DFT results

Q: What does r²SCAN+rVV10 give for a surface O atom (bonded to Ge, and to Hf of the adsorbate; 0.1 Å above the adsorbate-free surface's top heavy atom) beside the adsorbed product of the step O-H* + HfCl4 → O-HfCl3* + HCl on Ge(100)-(2×1), with one OH and one H on each dimer, and every OH on the same side of the row (coverage 0.78 per nm²) (remark: the product may have lower forms)?
A: The bond length O-Ge is 1.80 Å and the bond length O-Hf (to the adsorbate) is 1.90 Å.